cubic ReO3 (+0.5% uniaxial strain parallel to [111]) was studied in LDA (VWN), where its calculated energy band gap equals 0.00 eV. Measurements on unstrained ReO3 (Pm-3m) find a band gap of 0 eV (metallic, no gap). Mo2O3 (R-3c, #167) was studied in HSE12s, where its calculated energy band gap equals 0.00 eV.